We ran DFT-PBEsol on Mn migration in bulk fcc Cu (remark: the same calculation in r2SCAN missed its lab check) and found that its migration energy of the Mn–vacancy pair on Cu sites is 0.78 eV.